## amorphous gallium-zinc oxide (1:5 Ga:Zn), Zn atom (neighbours O at 1.94, 1.95 and 1.96 Å; nearest metal Zn at 2.51 Å; 2.25 Å from the defect) with the most spin in its sphere at an O vacancy holding one H (charge 0; as H on metal; the missing O was bonded to 5 Zn; nearest metals Zn at 2.0 Å, Zn at 2.2 Å, Zn at 2.2 Å, Zn at 2.4 Å and Zn at 2.5 Å)
r²SCAN results
remark: a learned potential made the glass; it may ionize in a larger cell; this form is never the stable one in HSE06
site-projected s spin magnetisation (PAW sphere): 0.066 electrons
p component of the local spin magnetization in the PAW sphere: 0.053 electrons
local d spin magnetization in the PAW sphere: 0.008 electrons

## (10-10) surface of AlN with one NH2 group bonded to each outermost aluminum and one hydrogen atom to each outermost nitrogen, band of the rock of NH2 bonded to Al (mixed with the Al-N stretch of NH2 bonded to Al; the lower in wavenumber of 2 such; 2 modes per cell) at the reacting site before the step N-H* + N-Hf(NH2)3* → (N)2Hf(NH2)2* + NH3 (earlier: HfCl4 binds at N-H and loses Cl as HCl, then NH3 replaces the grafted group's Cl with NH2, releasing HCl (three times)), simulation cell of 0.9 nm²
r²SCAN+rVV10 results
remark: not checked against measurements
absolute IR intensity A per cell (E-field perpendicular to the surface): 3.1 km/mol

## Al(CH3) adsorbed on Al-terminated Al3Ti(110) precovered with 10.7 C per nm², 1.4 nm² cell
rev-vdW-DF2 results
remark: the surface itself rearranges; the layer has a lower arrangement that the search missed; may include a further rebuilding of the surface
ΔΦ (after minus before adsorption): 0.04 eV
harmonic ν_max of the adsorbate: 3006 cm⁻¹

## amorphous multicomponent oxide with In, Ga and Zn cations in a mole ratio of 1:1:4, In atom (bonded to 6 O; 3.84 Å from the defect) at an O vacancy with one H 3.0 Å away (charge -1; as H on metal; the missing O was bonded to 1 In and 2 Zn; the metals nearest to the vacant site are In at 1.5 Å, Zn at 1.7 Å, Zn at 2.6 Å, Ga at 3.1 Å and Zn at 3.1 Å)
r²SCAN results
remark: not checked against measurements; a learned potential made the glass; metals trap two of the electrons, and in HSE06 such forms are almost never as stable as charge +1; without the cell's charged background, about 0.2 eV higher per unit of positive charge; with the core hole its sign may differ
initial-state ΔBE(In 1s) vs. the In mean in the defect-free film: -0.35 eV
initial-state In 1s core-level binding energy shift relative to the same atom in the defect-free structure: -0.06 eV